Q: What does DFT-r2SCAN give for Ga4HgAs4Se (R3m)?
A: The D_calc is 5.97 g/cm^3, the E_hull (compound itself excluded from the hull) is 14 meV/atom and the cohesive energy is 2.98 eV atom⁻¹.

Task: estimate the r2SCAN+rVV10 result for Ca2Cl3F (C2/c).
Answer: calculated energy gap 5.7 eV

Task: estimate the DFT-r2SCAN result for Ce2CN3Cl (Cmmm) (remark: the magnetic order is undecided).
Answer: magnetic moment 0.3 μ_B/atom

Q: What does DFT-r2SCAN give for the (114) Pt4Ba3As4 surface (Immm)?
A: The vacuum work function is 3.3 eV.